crystal; space group; functional; tuned fraction of short-range exact exchange [%]; Wannier function spread (tuning orbital) [Å²]
Li2BaSnSe4; I-42m; an optimally tuned hybrid (PBE-based); 34.8; 2.74
LuAlSnO5; Pbam; an optimally tuned hybrid (PBE-based); 28.8; 1.10
CdZnSi2O6; C2/c; an optimally tuned hybrid (PBE-based); 32.1; 0.85
ZrP2S6; P42/m; an optimally tuned hybrid (PBE-based); 29.2; 2.24
Zn2GaO2(BO3); Pbam; an optimally tuned hybrid (PBE-based); 25.4; 0.99
KAgSc2O4; P-3m1; an optimally tuned hybrid (PBE-based); 27.0; 1.20
thallium chloride; Cmcm; an optimally tuned hybrid (PBE-based); 35.1; 1.82
Ca3PbSe4; I4/mmm; an optimally tuned hybrid (PBE-based); 30.4; 5.39
NaZn3GaO5; P1; an optimally tuned hybrid (PBE-based); 28.0; 0.94
AgI3; C2; an optimally tuned hybrid (PBE-based); 43.8; 2.20
CaGe2O5; Pbam; an optimally tuned hybrid (PBE-based); 27.5; 0.92
CsGaSbBr7; Cm; an optimally tuned hybrid (PBE-based); 46.7; 1.66